{"compound": "orthorhombic SrCaSn3", "space_group": "Cmcm", "method": "r2SCAN meta-GGA", "colour CIELAB (L*)": 72, "colour CIELAB (a*)": 3, "colour CIELAB (b*)": -4, "colour CIELAB (C*)": 5}
{"compound": "tetragonal Rh2CrSi", "space_group": "I4/mmm", "method": "r2SCAN meta-GGA", "colour CIELAB (L*)": 83, "colour CIELAB (a*)": -3, "colour CIELAB (b*)": 2, "colour CIELAB (C*)": 4}
{"compound": "tetragonal HfRh2Au", "space_group": "P4/mmm", "method": "r2SCAN meta-GGA", "colour CIELAB (L*)": 79, "colour CIELAB (a*)": -2, "colour CIELAB (b*)": -4, "colour CIELAB (C*)": 4}
{"compound": "cubic Sr3Pd4In4", "space_group": "I-43m", "method": "r2SCAN meta-GGA", "colour CIELAB (L*)": 74, "colour CIELAB (a*)": 2, "colour CIELAB (b*)": -3, "colour CIELAB (C*)": 4}
{"compound": "rhombohedral Ca2Ni6AlSi", "space_group": "R-3", "method": "r2SCAN meta-GGA", "colour CIELAB (L*)": 79, "colour CIELAB (a*)": 0.00, "colour CIELAB (b*)": 4, "colour CIELAB (C*)": 4}
{"compound": "tetragonal TiPd4Zn3", "space_group": "I4/mmm", "method": "r2SCAN meta-GGA", "colour CIELAB (L*)": 82, "colour CIELAB (a*)": -2, "colour CIELAB (b*)": -1, "colour CIELAB (C*)": 3}
{"compound": "cubic SrLaAgIn", "space_group": "F-43m", "method": "r2SCAN meta-GGA", "colour CIELAB (L*)": 83, "colour CIELAB (a*)": -9, "colour CIELAB (b*)": 11, "colour CIELAB (C*)": 14}
{"compound": "BaPd3Ga2", "space_group": "P6/mmm", "method": "r2SCAN meta-GGA", "colour CIELAB (L*)": 82, "colour CIELAB (a*)": -1, "colour CIELAB (b*)": 14, "colour CIELAB (C*)": 14}
{"compound": "Sc2IrZn", "space_group": "P4/mmm", "method": "r2SCAN meta-GGA", "colour CIELAB (L*)": 74, "colour CIELAB (a*)": 3, "colour CIELAB (b*)": 6, "colour CIELAB (C*)": 7}
{"compound": "Ca2IrB10", "space_group": "Pbam", "method": "r2SCAN meta-GGA", "colour CIELAB (L*)": 67, "colour CIELAB (a*)": -4, "colour CIELAB (b*)": 5, "colour CIELAB (C*)": 6}
{"compound": "tetragonal LaCu2Sn2", "space_group": "I4/mmm", "method": "r2SCAN meta-GGA", "colour CIELAB (L*)": 76, "colour CIELAB (a*)": -1, "colour CIELAB (b*)": 0.00, "colour CIELAB (C*)": 1}
{"compound": "hexagonal BaPd3Al2", "space_group": "P6/mmm", "method": "r2SCAN meta-GGA", "colour CIELAB (L*)": 84, "colour CIELAB (a*)": 0.00, "colour CIELAB (b*)": 10, "colour CIELAB (C*)": 10}
{"compound": "orthorhombic Y3Au2Zn9", "space_group": "Immm", "method": "r2SCAN meta-GGA", "colour CIELAB (L*)": 82, "colour CIELAB (a*)": 1, "colour CIELAB (b*)": 4, "colour CIELAB (C*)": 4}
{"compound": "orthorhombic AgZn2Ga3", "space_group": "Fddd", "method": "r2SCAN meta-GGA", "colour CIELAB (L*)": 90, "colour CIELAB (a*)": 0.00, "colour CIELAB (b*)": 0.00, "colour CIELAB (C*)": 0.00}
{"compound": "Ca2Pt8P", "space_group": "Amm2", "method": "r2SCAN meta-GGA", "colour CIELAB (L*)": 82, "colour CIELAB (a*)": 0.00, "colour CIELAB (b*)": 4, "colour CIELAB (C*)": 4}
{"compound": "PtAu2In6", "space_group": "Immm", "method": "r2SCAN meta-GGA", "colour CIELAB (L*)": 80, "colour CIELAB (a*)": 1, "colour CIELAB (b*)": -13, "colour CIELAB (C*)": 13}
{"compound": "orthorhombic LaRhBi", "space_group": "Pnma", "method": "r2SCAN meta-GGA", "colour CIELAB (L*)": 72, "colour CIELAB (a*)": -3, "colour CIELAB (b*)": -1, "colour CIELAB (C*)": 3}
{"compound": "tetragonal Ca4Ag2O", "space_group": "I4/mmm", "method": "r2SCAN meta-GGA", "colour CIELAB (L*)": 84, "colour CIELAB (a*)": -18, "colour CIELAB (b*)": 32, "colour CIELAB (C*)": 36}
{"compound": "tetragonal LaMg9Al2", "space_group": "I4_1/amd", "method": "r2SCAN meta-GGA", "colour CIELAB (L*)": 89, "colour CIELAB (a*)": -1, "colour CIELAB (b*)": 1, "colour CIELAB (C*)": 2}
{"compound": "Cu12GaGe3", "space_group": "P4/mmm", "method": "r2SCAN meta-GGA", "colour CIELAB (L*)": 90, "colour CIELAB (a*)": -1, "colour CIELAB (b*)": 27, "colour CIELAB (C*)": 27}
{"compound": "Zr3Pd2Ga4", "space_group": "C2/m", "method": "r2SCAN meta-GGA", "colour CIELAB (L*)": 76, "colour CIELAB (a*)": 0.00, "colour CIELAB (b*)": 2, "colour CIELAB (C*)": 2}
{"compound": "Er5Si3", "space_group": "P63/mcm", "method": "r2SCAN meta-GGA", "colour CIELAB (L*)": 74, "colour CIELAB (a*)": 4, "colour CIELAB (b*)": -2, "colour CIELAB (C*)": 4}
{"compound": "orthorhombic MgRhSi", "space_group": "Pnma", "method": "r2SCAN meta-GGA", "colour CIELAB (L*)": 78, "colour CIELAB (a*)": 2, "colour CIELAB (b*)": 9, "colour CIELAB (C*)": 10}
{"compound": "tetragonal Y2Pd4CuSb3", "space_group": "P-4m2", "method": "r2SCAN meta-GGA", "colour CIELAB (L*)": 72, "colour CIELAB (a*)": 0.00, "colour CIELAB (b*)": 2, "colour CIELAB (C*)": 2}
{"compound": "cubic MgAg2Al", "space_group": "Fm-3m", "method": "r2SCAN meta-GGA", "colour CIELAB (L*)": 83, "colour CIELAB (a*)": -1, "colour CIELAB (b*)": -7, "colour CIELAB (C*)": 7}
{"compound": "orthorhombic ScMgAl2", "space_group": "Cmcm", "method": "r2SCAN meta-GGA", "colour CIELAB (L*)": 81, "colour CIELAB (a*)": 0.00, "colour CIELAB (b*)": 1, "colour CIELAB (C*)": 1}
{"compound": "orthorhombic SrAg2GaAl", "space_group": "Imm2", "method": "r2SCAN meta-GGA", "colour CIELAB (L*)": 84, "colour CIELAB (a*)": -1, "colour CIELAB (b*)": -1, "colour CIELAB (C*)": 2}
{"compound": "NdPt2B", "space_group": "P6222", "method": "r2SCAN meta-GGA", "colour CIELAB (L*)": 73, "colour CIELAB (a*)": 7, "colour CIELAB (b*)": 1, "colour CIELAB (C*)": 7}
{"compound": "orthorhombic Ag5MgS4", "space_group": "Immm", "method": "r2SCAN meta-GGA", "colour CIELAB (L*)": 52, "colour CIELAB (a*)": -2, "colour CIELAB (b*)": -8, "colour CIELAB (C*)": 8}
{"compound": "cubic V6NiPd", "space_group": "Pm-3", "method": "r2SCAN meta-GGA", "colour CIELAB (L*)": 86, "colour CIELAB (a*)": -1, "colour CIELAB (b*)": 9, "colour CIELAB (C*)": 9}
{"compound": "MgAu2Al", "space_group": "P63/mmc", "method": "r2SCAN meta-GGA", "colour CIELAB (L*)": 84, "colour CIELAB (a*)": -2, "colour CIELAB (b*)": -1, "colour CIELAB (C*)": 2}
{"compound": "orthorhombic Y2Pt2Ga", "space_group": "Immm", "method": "r2SCAN meta-GGA", "colour CIELAB (L*)": 77, "colour CIELAB (a*)": 0.00, "colour CIELAB (b*)": 16, "colour CIELAB (C*)": 16}